## TiMoSi2 (space group P21/m), (010) surface, 4.0 Å film
GGA-PBE results
remark: doubtful: it includes the strain energy of another functional's geometry
surface energy σ: 1.89 J m⁻²

## Hf3O8Sn(001) surface (space group Immm, orthorhombic), 10.2 Å film
GGA-PBEsol results
surface energy σ: 1.33 J m⁻²

## cuprite (red copper oxide), (111)-oriented surface, 7.5 Å film
GGA-PBE results
surface energy σ: 0.76 J m⁻²

## MoN2Zr(11-20) surface (space group P-6m2, hexagonal), 5.9 Å film
GGA-PBEsol results
surface energy σ: 2.38 J m⁻²

## CoNiSi(100) surface (space group Pmn21, orthorhombic), 7.4 Å film
r2SCAN meta-GGA results
remark: doubtful: it includes the strain energy of another functional's geometry
surface energy σ: 2.54 J m⁻²

## ordered AlP0.4As0.6(100) surface (space group I-4m2, tetragonal), 7.9 Å film
r2SCAN+D4 results
remark: doubtful: it includes the strain energy of another functional's geometry
surface energy σ: 1.02 J m⁻²

## ordered Ge0.5Si0.5O2(001) surface (space group P21/c, monoclinic), 4.7 Å film
rigid-ion Morse (force field) results
surface energy σ: 1.69 J m⁻²

## CoCu(11-20) surface (space group P-6m2, hexagonal), 7.4 Å film
GGA-PBE results
remark: doubtful: it includes the strain energy of another functional's geometry
surface energy σ: 2.42 J m⁻²